First-principles data

With HSE06, we obtain for Li₄Fe₂O₅ (Cmmm) a calculated E_gap of 3.4 eV.
Calculations on C₁₈H₃₀CdN₄O₆S₂ (P-1) with r2SCAN+rVV10 yield an elastic constant C45 of -0.3 GPa, an elastic constant C46 of -0.6 GPa and an elastic constant C56 of 0.6 GPa.
Calculations on LiAl₅Se₈ (P-42m) with r2SCAN+rVV10 yield an E_above_hull of 12 meV/atom, a cohesive energy of 4.05 eV atom⁻¹ and a ρ of 3.81 g cm⁻³.
With r2SCAN, we obtain for WNiRh (Imm2) an electric field gradient Vzz at Rh of 4.74 ×10²¹ V/m² and an asymmetry parameter of the electric field gradient at Rh of 0.04.
With r2SCAN, we obtain for Li₂CeScSe₄ (P2/m) a net magnetization of 0.1 μB/atom.
Calculations on Cs₄CaNp₃O₁₂ (Im-3m) with r2SCAN yield an electron effective mass for density of states calculations of 6.4 m_e, an electron effective density of states (Nc) at 300 K of 4e+20 per cm³, an energy of the next same-spin conduction band above the lowest conduction band of 0.00 eV, a hole DOS effective mass of 44 m_e, an effective density of states in the valence band at 300 K of 7.3e+21 per cm³ and a VB1–VB2 splitting in the spin channel of the VBM of 0.00 eV.
With r2SCAN+rVV10 shifted to the HSE06 gap, we obtain for KICl4 (I4/mcm) a direct absorption edge (α = 1 μm⁻¹) of 3.53 eV, a calculated E_onset − Eg of 0.10 eV, a direct absorption edge (α = 10 μm⁻¹) of 3.96 eV, an α_direct at λ = 589 nm of 0.00 per μm and a η_max of an ideal 0.5 μm thick solar cell (direct transitions only) of 1.0 %.
With r2SCAN, we obtain for La₄Zn₂N (C2/m) an electric field gradient Vzz at Zn of 4.49 ×10²¹ V/m², an asymmetry parameter of the electric field gradient at Zn of 0.86, a magnitude of e²qQ/h at the Zn site of 13.2 MHz, a maximum zinc nuclear quadrupole resonance (NQR) frequency of 3.59 MHz, an electric field gradient Vzz at N of -0.68 ×10²¹ V/m² and an asymmetry parameter of the electric field gradient at N of 0.55.